| Compound | Space group | Case | Functional | Remark | Result |
|---|---|---|---|---|---|
| Na₂TlW₂Mo₂O₁₂ | Pmma | - | DFT-r2SCAN | - | reflectance difference between polarizations at 555 nm 3 points |
| indium monotelluride (InTe) | P6₃/mmc | (0001) surface plane | r²SCAN+rVV10 | - | surface energy σ 0.4 J/m² |
| In₄BiTe₂ | I4₁/amd | (301) surface plane | r²SCAN+rVV10 | perhaps lowered by a distortion | surface energy σ 0.4 J/m² |
| PtIn | Pm3̄m | - | r²SCAN+rVV10 | - | cell volume per atom 17 Å³/atom |
| diamond cubic silicon | - | - | TASK | - | theoretical Eg^dir − Eg (TASK) 1.76 eV |
| MgSnO2F2 | Pmma | element: Sn | r²SCAN, harmonic | - | RMS displacement of Sn along one axis at 298 K (r2SCAN) 0.057 Å |
| normal spinel cobalt gallate | - | - | DFT-r2SCAN | - | incompressibility 198 GPa |
| NiV2O6 | C2/m | gap: own, wavelength: 193, period: 100, width: 30, height: 150 | r²SCAN+U, with independent particles | - | 193 nm refractive index (RI) of the film 2.24; film extinction coefficient at 193 nm 1.50 |